Computed values

crystal, space group, system, theory, result
K16LiCaV8Mn6H48, Fm-3m, (100) slab, r2SCAN+rVV10, surface energy σ 0.54 J m-2
Li2V(PO4)F2, Pna21, -, r2SCAN+U, compression modulus 63 GPa
La2Er2Mg2InAl, P-4m2, -, r²SCAN, mean linear thermal expansion coefficient at 300 K within the full quasi-harmonic approximation (r2SCAN) 13.3 ppm/K; fraction of the positive contribution to thermal expansion canceled by modes with negative Grüneisen parameters at 300 K (r2SCAN) 0.00 %
Mo3Ge2, P-1, -, r²SCAN, ΔEf -0.07 eV/atom
Al4As2Se3, P21, -, r2SCAN+rVV10, ρ 3.80 g/cm^3; decomposition energy (negative if stable) 14 meV/atom; atomisation energy per atom 4.05 eV/atom
ThTi6N2, I4/mmm, -, r²SCAN, ρ 6.57 g/cm^3; decomposition energy (negative if stable) 151 meV/atom; atomisation energy per atom 5.67 eV/atom; DOS at the Fermi level 0.66 per eV per atom
BiGeTe, P-3m1, start: HSE06, G0W0@HSE06 with spin-orbit coupling, "classification margin from one-shot GW 0.25 eV; E_inv (G0W0, negative for inverted bands) -0.92 eV; lasting inversion energy E_inv at the G_0W_0 level -0.25 eV"
AuAl2TiS5, P21/m, -, r2SCAN+rVV10, ΔEf -1.16 eV/atom
O-form P2O5, -, (010) slab, r2SCAN+rVV10, ionization potential 10.11 eV
LiBe4P3, I-4m2, (001) surface, r²SCAN, surface energy σ 0.38 J m-2
Mo3Mn2C, R3, -, GGA-PBEsol, modulus of rigidity (G) 100 GPa; modulus of elasticity in tension 262 GPa
ThMnSiN, P4/nmm, "double counting: following, bands: r2scan, kelvin: 600", "r2SCAN+DMFT at 600 K, paramagnetic", charge gap of the paramagnetic DMFT solution 0.0 eV; long-lived local magnetic moment (DMFT) 2.47 μ_B; equal-time local moment from DMFT 2.98 μ_B